Computed values

HSEsol run on trigonal LaZn2As2 (11-20) (space group P-3m1, #164), slab thickness = 8.5 Å finished: density of states within about 0.2 eV of the Fermi energy = 0.417 states/eV per atom
r2SCAN+rVV10 run on cubic Ag7Al (space group Fm-3m, #225), neutral Al self-interstitial (Al_i), 32 atoms/cell finished: density of states within about 0.4 eV of the Fermi energy = 0.269 states/eV per atom
r²SCAN run on orthorhombic BaMg2O3 (100) (space group Immm, #71), slab thickness = 8.9 Å finished: ionization potential (IP) = 4.40 eV
HSE06 run on TaNbMo10 (space group C2/m) finished: calculated VBM–CBM gap = 0.00 eV